First-principles data

A neutral Sc vacancy (14-fold site) in Sc5Si2As [Fmmm] (32-atom cell, from the pure elements) was studied in PET-OMAD-S (machine-learned potential), where its formation energy E_f equals 1.57 eV.
A neutral missing Pb atom (site 1 of 3) in monoclinic Pb3Cd3S4Se2 [#8] (36-site supercell, all Δμ = 0 relative to the elemental phases) was studied in mBEEF (remark: doubtful: it includes the strain energy of another functional's geometry), where its formation energy E_f equals 2.29 eV.
Within PET-MAD-S 1.6 (machine-learned potential), a neutral missing Sn atom in monoclinic Cu2ZnSnSeTe3 [#8] (32-site supercell, all Δμ = 0 relative to the elemental phases) is found to have a formation energy E_f of 2.30 eV.
Within r2SCAN+SOC, a neutral native Al interstitial in orthorhombic La2Ir3CuAl4 [#21] (30-site supercell, all Δμ = 0 relative to the elemental phases) (remark: doubtful: it includes the strain energy of another functional's geometry) is found to have a formation energy E_f of 1.39 eV.
A neutral O interstitial in MgV2O2F6 [C2] (33-atom cell, from the pure elements) was studied in PBEsol, where its formation energy E_f equals 1.56 eV.
A neutral V vacancy (next to 8 V) in NbV5Mo2 [I4/mmm] (32-atom cell, from the pure elements) was studied in r2SCAN, where its formation energy E_f equals 3.06 eV.
Within HSE06, a neutral missing Cu atom in monoclinic AuAgCuIn3 [#12] (36-site supercell, all Δμ = 0 relative to the elemental phases) (remark: doubtful: it includes the strain energy of another functional's geometry) is found to have a formation energy E_f of 0.23 eV.
Within r2SCAN, a neutral native Al interstitial in monoclinic Ga3Al3P4As2 [#6] (24-site supercell, all Δμ = 0 relative to the elemental phases) (remark: doubtful) is found to have a formation energy E_f of 3.42 eV.
A neutral N vacancy in Zr4C2NO [R-3m] (32-atom cell, from the pure elements) was studied in r2SCAN, where its formation energy E_f equals 3.29 eV.
A neutral Ar interstitial in orthorhombic strontium digermanide (germanium-rich, 24 atoms/cell) was studied in HSE06 (remark: doubtful: it includes the strain energy of another functional's geometry), where its formation energy E_f equals 3.94 eV.
Within HSE06, a neutral missing Te atom (next to 3 Mg and 1 Zn) in monoclinic MgZn4S3Te2 [#8] (30-site supercell, all Δμ = 0 relative to the elemental phases) (remark: doubtful: it includes the strain energy of another functional's geometry) is found to have a formation energy E_f of 2.02 eV.
A neutral native N interstitial in monoclinic Mo2N3 [#8] (nitrogen-rich, 30 atoms/cell) was studied in r2SCAN+D3(BJ)-ATM (remark: doubtful: it includes the strain energy of another functional's geometry), where its formation energy E_f equals 3.59 eV.
Within PBEsol, a neutral missing Ta atom in rhombohedral NaBi2TaO6 [#146] (40-site supercell, all Δμ = 0 relative to the elemental phases) (remark: doubtful) is found to have a formation energy E_f of 12.89 eV.
Within PBEsol, a neutral Nb vacancy in MgNbGa2 [P4/mmm] (32-atom cell, from the pure elements) is found to have a formation energy E_f of -0.26 eV.
A neutral In vacancy (next to 1 P and 3 Sb) in In2PSb [Ima2] (32-atom cell, from the pure elements) was studied in r2SCAN, where its formation energy E_f equals 2.37 eV.
Within HSE06+D3(BJ), a neutral missing S atom (next to 3 Sb and 3 Sr) in rhombohedral Sr3Sb2S4Te2 [#166] (33-site supercell, all Δμ = 0 relative to the elemental phases) (remark: doubtful: it includes the strain energy of another functional's geometry) is found to have a formation energy E_f of 3.12 eV.
Within PET-OMat-S (machine-learned potential), a neutral Cu vacancy in Cs2Cu3SnF12 [R-3m] (36-atom cell, from the pure elements) (remark: not the ground state) is found to have a formation energy E_f of 3.13 eV.
A neutral Au vacancy in BaPd2Au4 [I4/mmm] (28-atom cell, from the pure elements) was studied in r2SCAN, where its formation energy E_f equals 0.75 eV.
A neutral missing Ag atom in monoclinic CaLaAgSe3 [#11] (24-site supercell, all Δμ = 0 relative to the elemental phases) was studied in SCAN+rVV10 (remark: doubtful: it includes the strain energy of another functional's geometry), where its formation energy E_f equals 0.93 eV.
A neutral Rh-on-Ti antisite in cubic TiRhCo4 [#216] (24-site supercell, all Δμ = 0 relative to the elemental phases) was studied in r2SCAN (remark: doubtful), where its formation energy E_f equals 1.07 eV.
A neutral Sn-on-Nb antisite (site 2 of 2) in monoclinic SnZrNb2S8 [#10] (24-site supercell, all Δμ = 0 relative to the elemental phases) was studied in r2SCAN+D3(BJ), where its formation energy E_f equals 2.01 eV.
A neutral Zn vacancy in CdZnSeTe [I212121] (32-atom cell, from the pure elements) was studied in PET-MAD-S 1.6 (machine-learned potential), where its formation energy E_f equals 2.61 eV.
A neutral missing Mn atom in tetragonal MnIr2Co [#123] (32-site supercell, all Δμ = 0 relative to the elemental phases) was studied in PBEsol (remark: doubtful), where its formation energy E_f equals 2.46 eV.
A neutral In-on-Sb antisite (site 2 of 4) in InGa4PSb4 [R3m] (30-atom cell, from the pure elements) was studied in r2SCAN, where its formation energy E_f equals 1.43 eV.
Within GAM, a neutral As vacancy (site 4 of 4) in In7N2PAs4 [Imm2] (28-atom cell, from the pure elements) (remark: doubtful: it includes the strain energy of another functional's geometry) is found to have a formation energy E_f of 1.04 eV.
A neutral Ti-on-Pd antisite in hexagonal TiPdAl [#194] (36-site supercell, all Δμ = 0 relative to the elemental phases) was studied in N12 (remark: doubtful: it includes the strain energy of another functional's geometry), where its formation energy E_f equals 1.15 eV.
A neutral Se-on-Po antisite in trigonal Ba3Se2Po [#164] (24-site supercell, all Δμ = 0 relative to the elemental phases) was studied in r2SCAN+D4, where its formation energy E_f equals -1.00 eV.
Within PET-OMat-S (machine-learned potential), a neutral La-on-Cu antisite (4-fold site) in LaCu7O12 [Im-3] (40-atom cell, from the pure elements) is found to have a formation energy E_f of -5.51 eV.
A neutral Co-on-Sc antisite in cubic ScCoNiGa [#216] (32-site supercell, all Δμ = 0 relative to the elemental phases) was studied in r2SCAN, where its formation energy E_f equals 1.34 eV.
A neutral Se-on-Ge antisite (site 6 of 6) in trigonal Ge6SSe4Te [#156] (48-site supercell, all Δμ = 0 relative to the elemental phases) was studied in r2SCAN, where its formation energy E_f equals 1.82 eV.
A neutral Li interstitial in Cs2SrMnBr6 [P-3m1] (30-atom cell, from the pure elements) was studied in N12 (remark: doubtful: it includes the strain energy of another functional's geometry), where its formation energy E_f equals 0.09 eV.
A neutral He interstitial in tetragonal LaAg2O4 [#88] (28-site supercell, all Δμ = 0 relative to the elemental phases) was studied in PBEsol, where its formation energy E_f equals 2.12 eV.